Computed values

Compound, System, Functional, Remark, Free-electron-to-donor ratio n/ND
β-Ga2O3:Br (C2/m) with [Br] = 3.2×10²¹ cm⁻³ (5.56% of the O sites), "periodic array of neutral dopants, site beside 3 Ga (1 of them tetrahedral), at the undoped r2SCAN lattice, no spin-orbit coupling", TASK on r²SCAN geometries, not checked against measurements; forms that distort the whole host were lower, 1